Calculated properties

Formula  Space group  Case  Theory  Remark  Result
amorphous oxide with a metal composition of In:Ga:Zn = 2:3:1  -  Ga atom (bonded to 4 O at 1.83 to 1.90 Å), pristine, quenched model 5  r²SCAN with semicore states  such values missed their lab check; a learned potential made the glass  ⁷¹Ga NMR quadrupolar coupling parameter C_Q 12.2 MHz
Ge–Ge bond-breaking reaction between HF2⁻ and Ge(SiH3)2(OH)-GeH3, a cluster model for SiGe, in water  -  3 more waters included explicitly, 1 mol dm⁻³ etchant, proceeds directly with no adduct  r²SCAN-D4/SMD//B3LYP-D4  this method missed its lab check; the vibrations don't confirm a saddle  ΔG‡ of the first step (concerted Ge–F formation and Ge–Ge cleavage) measured from the separated reactants at 25 °C 121.9 kJ mol⁻¹
H_i near a-SiO2 on β-Ga2O3(-201)  -  1.6 Å into the amorphous SiO2 from interface 2, bonded to 1 O at charge +1, bonded to 1 Ga at charge -1, Fermi level at the VBM of β-Ga2O3, against H2 molecules  HISS  one site in one model; not checked against measurements  formation energy (q = -1) 4.66 eV
amorphous In-Ga-Zn oxide (In:Ga:Zn = 3:1:1)  -  O atom (neighbours Ga at 1.82 Å (which has 4 O), Zn at 2.04 Å (4 O), In at 2.20 Å (6 O), In at 2.64 Å (5 O); 2.39 Å from the defect) at interstitial H (charge -1; as H on metal; nearest metals Zn at 1.9 Å, In at 1.9 Å, In at 2.1 Å, In at 3.1 Å and In at 3.2 Å)  r²SCAN ΔSCF  not checked against measurements; a learned potential made the glass; usually not the lowest form at this charge; includes a lasting rearrangement of the glass; without the cell's charged background, about 0.2 eV higher per unit of positive charge  XPS chemical shift ΔEb of the O 1s level relative to its mean in the defect-free film -0.44 eV
O vacancy with added NH near the interface of monoclinic HfO2(001) on amorphous SiO2  -  at a depth of 0.7 Å in monoclinic HfO2 from interface 1  r2SCAN meta-GGA  one site in one model; the passivant doesn't stay bonded at the defect; the defect moves or rebonds away from this site; not checked against measurements  binding energy (positive if bound) relative to a free NH radical (Fermi level at the VBM of monoclinic HfO2) 3.25 eV
a-GaZnO (Ga:Zn = 5:1)  -  Ga atom (bonded to 5 O; to 4 O without the defect; 2.52 Å from the defect) at interstitial H (charge -1; as a hydroxyl; nearest metals Ga at 2.5 Å, Ga at 2.5 Å, Ga at 2.5 Å, Zn at 2.6 Å and Ga at 3.2 Å)  HSE06 on r²SCAN geometries  such values missed their lab check; a learned potential made the glass; metals trap two of the electrons  ⁷¹Ga NMR quadrupolar coupling parameter C_Q 19.5 MHz
a-InZnO (In:Zn = 5:1)  -  In atom (neighbours O at 2.12, 2.18, 2.19, 2.26, 2.31 and 2.46 Å; nearest metal In at 3.40 Å; 4.68 Å from the defect) at an O vacancy with one H 2.6 Å away (charge 0; as H on metal; the missing O was bonded to 3 In; the metals nearest to the vacant site are In at 2.0 Å, In at 2.1 Å, In at 2.3 Å, Zn at 3.3 Å and Zn at 3.3 Å)  HSE06 on r²SCAN geometries  a learned potential made the glass; it may ionize in a larger cell; this form is never the stable one in HSE06  atomic s spin population ρs in the PAW sphere 0.003 electrons; p spin population ρp inside the atom's PAW sphere 0.001 electrons; d spin density integrated over the atom's PAW sphere 0.000 electrons
bixbyite In2O3  Ia-3  N on O's site next to Ti on In's site, charge +1, spin 1/2, on the In site with 6 O at a mean 2.19 Å, about C1 symmetry, nucleus: In with 6 O at 2.11 to 2.27 Å, 4.18 Å from the atom with the most spin  DD-PBE0 on HSE06 geometries  this charge is never the stable one; the isotropic part lacks core polarization  isotropic hyperfine coupling constant a_iso for ¹¹⁵In -14.4 MHz; b(¹¹⁵In) (A∥ = a + 2b) 0.98 MHz
aqueous conversion of [Hf(C6H5O)(OH)3(H2O)2] (distorted octahedral, singlet, ligand bound by 1 phenolic O) to [Hf(C6H5O)(OH)3(H2O)] (trigonal bipyramidal, singlet, ligand bound by 1 phenolic O)  -  balanced by liquid water; ligand, in any protonation state: phenolate  PBE0-D3(BJ)/SMD//B3LYP-D4 with no outer waters  not checked against measurements  standard Gibbs energy change (ΔG°, 25 °C) 15.3 kJ mol⁻¹
bare TiN(100) facet  -  reaction W(CO)6 → W(CO)5* + CO* (dissociative adsorption), surface supercell of 1.16 nm²  r²SCAN+rVV10  its electronic state is in doubt  ΔZPE_ads before reaction 0.00 eV; ZPE correction to the reaction energy, separated reactants → product 0.00 eV
(110) face of bare tungsten  -  ordered monolayer of the sulfonic acid C18H38O3S (R-SO3H → RSO3* + ½ H2, R = octadecyl), coverage 4.72 molecules nm⁻², 1 per surface cell  r²SCAN+rVV10 on rev-vdW-DF2 geometries  this kind of calculation missed its lab check; such changes were mostly too negative; its size may be too small, as electrons may leak into the layer  work function shift ΔΦ on coating -3.58 eV
a-GaZnO (Ga:Zn = 2:1)  -  O atom (bonded to 3 Ga; 3.90 Å from the defect) at an O vacancy (charge +2; the missing O was bonded to 2 Ga and 1 Zn; nearest metals Zn at 2.6 Å, Zn at 3.0 Å, Ga at 3.1 Å, Ga at 3.2 Å and Ga at 3.6 Å)  r2SCAN meta-GGA  not checked against measurements; a learned potential made the glass; without the cell's charged background, about 0.2 eV higher per unit of positive charge; with the core hole its sign may differ  initial-state oxygen 1s core-electron binding energy minus its mean value in the film without defects 0.15 eV; initial-state chemical shift of the O 1s XPS binding energy from the same atom's defect-free value 0.18 eV
zinc and tungsten co-doped tetragonal-phase ZrO2 (P42/nmc), at 3.12% and 3.12% of cation sites, respectively  -  stress-free, Zr30ZnWO64 SQS supercell, one configuration  HSE06 on r²SCAN+rVV10 geometries  not checked against measurements  calculated electronic band gap (counting any defect levels) 4.48 eV
bare amorphous InGaZnO4  -  recoil ejection of O from the surface, kick along the outward normal to the O atom, which has 2 O-Ga bonds to the surface and lies 0.38 Å below the highest atom, 1.16 nm² cell at 0 K  r²SCAN molecular dynamics  not checked against measurements; a learned potential made the glass; from the kinematics of one elastic head-on hit from behind, so not a sputtering threshold  min. He ion impact energy for threshold recoil 11.0 eV; min. Ne ion impact energy for threshold recoil 7.14 eV; min. Ar ion impact energy for threshold recoil 8.63 eV; min. Kr ion impact energy for threshold recoil 13.1 eV; min. Xe ion impact energy for threshold recoil 18.2 eV; threshold electron energy for knock-on ejection 49.0 keV
Ru  P63/mmc  randomly placed Mn atoms on Ru sites, 3.1 per 100 lattice sites, begun with parallel moments  DFT (PBEsol)  -  approximate Ru share of the projected DOS at the Fermi level 95 %; approximate Mn share of the projected DOS at the Fermi level 5 %
cleavage of N2O* into N2* and O* on the (111) face of iridium predosed with 2.5 Me-amd per square nanometre  -  1.61 nm² cell, Me-amd: N,N'-dimethylacetamidinate  rev-vdW-DF2  this method missed its lab check on clean surfaces' barriers; the clean surface's cell may differ in width  transition-state energy relative to that on the clean surface, both referenced to the gas phase -0.49 eV
NF3 on GaN(0001) with 75% of top Ga sites capped by OH and 25% by H2O  -  non-dissociative adsorption, θ = 0.95 nm⁻²  r²SCAN+rVV10  the slab has an unscreened polarization field; the surface is metastable, as it has a lower form; at best metastable, as a reacted form is lower in r2SCAN+rVV10  length of the shortest O-H···N H-bond, measured from the surface H atom to the acceptor 2.20 Å; largest change in fluorine-nitrogen bond length on adsorption -0.004 Å
fluorinated monoclinic HfO2(-111) with a surface F density of 18.3 × 10¹⁴ cm⁻²  -  surface Hf atom (bonded to 4 F and 4 O; 2.3 Å below the adsorbate-free surface's top heavy atom) beside intact adsorbed AlMe2Cl, surface coverage 0.76 nm⁻²  HSE06 ΔSCF on r²SCAN+rVV10 geometries  its lab check passed, but had no case like this; the surface is metastable, as it has a lower form; its calibration, in a metal, may not carry over; a bond of the surface opens; less sure, as electrons probably drifted into a level that the hole pulls down; less sure for a transition metal in a compound  Hf 4f7/2 binding energy (referenced to the vacuum level of the adsorbate-free surface, calibrated to one measured line) 25.14 eV
(110) face of bare tantalum  -  ordered monolayer of the sulfonic acid C12H26O3S (R-SO3H → RSO3* + ½ H2, R = dodecyl), coverage 5.21 molecules nm⁻², 2 per surface cell  optB88-vdW on rev-vdW-DF2 geometries  not checked against measurements; noisy by about 0.05 eV  work function of the unfunctionalized surface 4.99 eV
interstitial H in non-crystalline In-Sn oxide of metal ratio In:Sn = 5:1  -  155-atom supercell, sample 3  r²SCAN + transition-state theory  a learned potential made the glass; the activation energy is too high, to judge by measurements on In-Ga-Zn oxides  log10 D (cm²/s) at 100 °C, q = +1 -18.7; log10 D (cm²/s) at 200 °C, q = +1 -14.9; log10 D (cm²/s) at 300 °C, q = +1 -12.4; log10 D (cm²/s) at 400 °C, q = +1 -10.7
bare Ag(111) following nitrogen adsorption, 10.4 × 10¹⁴ cm⁻² N added  -  removal of one surface atom as Ag(g), cell area 0.86 nm²  rev-vdW-DF2//r²SCAN+rVV10  not checked against measurements; a rebuilt layer, which a real surface needn't reach; an upper bound  removal energy of the most easily removed site found, with surface species providing any ligands 3.55 eV
elementary step Al(C2H5)F* → Al(C2H5)* + F* on D0₂₃-type ZrAl3(110) with Al termination  -  -  RPBE//rev-vdW-DF2  -  reaction barrier measured from the adsorbed reactant 0.34 eV
amorphous oxide with a metal composition of In:Ga:Zn = 4:1:1  -  O atom (bonded to 2 In and 1 Ga; 2.61 Å from the defect) at an O vacancy holding two H (charge 0; as two H on metals; the missing O was bonded to 4 In; nearest metals In at 2.1 Å, In at 2.2 Å, In at 2.3 Å, In at 2.4 Å and Ga at 3.2 Å)  r2SCAN meta-GGA  such values missed their lab check; a learned potential made the glass  oxygen-17 quadrupolar coupling C_Q 5.70 MHz; EFG tensor asymmetry 0.38
CoSi2(001)/Pca2_1-Hf0.5Zr0.5O2(001)/CoSi2(001) junction in short circuit with Si termination of both electrodes  -  8 cation planes thick, ordered alloy, fluorite-type CoSi2 strained to fit the film, abrupt single-domain model, polarization counted from cubic fluorite, with 1/2 O added and 1/2 H added for each outermost cation at its top interface, polarized toward the top interface  TASK on r²SCAN+rVV10 geometries  not checked against measurements; the electrode is strained by up to 5.1%; an electrode reconstructed  out-of-plane internal field E_int in the film (positive if parallel to the polarization) -7.0 MV/cm